DFT results

Task: estimate the PBEsol result for CaZrO3 [R-3].
Answer: bulk modulus K 136 GPa
As measured, CaZrO3 (Pnma) has a bulk modulus of 154 GPa.